glassy InGaZnO₄, O atom (bonded to 3 Ga; 3.29 Å from the defect) at an O vacancy (charge 0; the missing O was bonded to 1 In, 2 Ga and 1 Zn; nearest metals Ga at 1.5 Å, Ga at 1.7 Å, Zn at 2.2 Å, In at 2.4 Å and Ga at 3.5 Å); HSE06 on r2SCAN geometries (remark: such values missed their lab check; a learned potential made the glass); C_Q (e²qQ/h) of ¹⁷O 5.69 MHz
amorphous mixed oxide of indium, gallium and zinc in the atomic proportions 10:1:1, O atom (bonded to 2 In and 1 Ga; 2.84 Å from the defect) at interstitial H (charge -1; as H on metal; nearest metals In at 1.8 Å, In at 2.1 Å, Ga at 2.9 Å, In at 3.6 Å and In at 3.7 Å); LAK on r2SCAN geometries (remark: such values missed their lab check; a learned potential made the glass; usually not the lowest form at this charge); C_Q (e²qQ/h) of ¹⁷O 4.84 MHz
amorphous mixed oxide of indium, gallium and zinc in the atomic proportions 1:1:2, O atom (bonded to 2 In and 2 Zn; 2.85 Å from the defect) at interstitial H (charge -1; as a hydroxyl; nearest metals Zn at 2.5 Å, Zn at 2.6 Å, Ga at 2.9 Å, In at 3.4 Å and Ga at 3.5 Å); r2SCAN meta-GGA (remark: such values missed their lab check; a learned potential made the glass; metals trap two of the electrons, and in HSE06 such forms are almost never as stable as charge +1); C_Q (e²qQ/h) of ¹⁷O 1.75 MHz; η_Q 0.77
amorphous mixed oxide of indium, gallium and zinc in the atomic proportions 1:4:1, O atom (bonded to 1 Ga and 2 Zn; 3.67 Å from the defect) at interstitial H (charge +1; as a hydroxyl; nearest metals Ga at 2.5 Å, In at 2.7 Å, Ga at 2.8 Å, In at 3.1 Å and Ga at 3.2 Å); LAK on r2SCAN geometries (remark: such values missed their lab check; a learned potential made the glass); C_Q (e²qQ/h) of ¹⁷O 5.00 MHz
amorphous ternary oxide containing indium and zinc in a mole ratio of 1 to 5, O atom (bonded to 1 In and 3 Zn at 2.01 to 2.12 Å), defect-free, quenched sample 2; LAK on r2SCAN geometries (remark: such values missed their lab check; a learned potential made the glass; the sign means little, as η is near 1); C_Q (e²qQ/h) of ¹⁷O -2.81 MHz
amorphous mixed oxide of indium, gallium and zinc in the atomic proportions 1:1:4, O atom (bonded to 2 Ga and 2 Zn; to 1 Ga and 3 Zn without the defect; 2.40 Å from the defect) at an O vacancy holding one H (charge +1; as H on metal; the missing O was bonded to 1 Ga and 3 Zn; nearest metals Ga at 1.7 Å, Zn at 1.9 Å, Zn at 2.5 Å, Zn at 2.6 Å and Zn at 3.2 Å); r2SCAN meta-GGA (remark: such values missed their lab check; a learned potential made the glass; includes a lasting rearrangement of the glass); C_Q (e²qQ/h) of ¹⁷O -2.50 MHz; η_Q 0.47
amorphous In-Ga-Zn oxide (In:Ga:Zn = 5:1:6), O atom (bonded to 1 In and 3 Zn; 3.68 Å from the defect) at interstitial H (charge -1; as a hydroxyl; nearest metals In at 2.5 Å, In at 2.6 Å, Zn at 2.6 Å, Zn at 2.7 Å and In at 2.9 Å); LAK on r2SCAN geometries (remark: such values missed their lab check; a learned potential made the glass; it may ionize in a larger cell; metals trap two of the electrons, and in HSE06 such forms are almost never as stable as charge +1; includes a lasting rearrangement of the glass; the sign means little, as η is near 1); C_Q (e²qQ/h) of ¹⁷O 3.03 MHz
amorphous mixed oxide of indium, gallium and zinc in the atomic proportions 5:1:3, O atom (bonded to 2 In and 2 Zn; 3.79 Å from the defect) at an O vacancy (charge +2; the missing O was bonded to 1 Ga and 2 Zn; nearest metals Zn at 2.4 Å, Ga at 2.5 Å, Zn at 2.7 Å, Zn at 3.0 Å and Zn at 3.4 Å); r2SCAN meta-GGA (remark: such values missed their lab check; a learned potential made the glass; includes a lasting rearrangement of the glass; the sign means little, as η is near 1); C_Q (e²qQ/h) of ¹⁷O -1.04 MHz; η_Q 0.94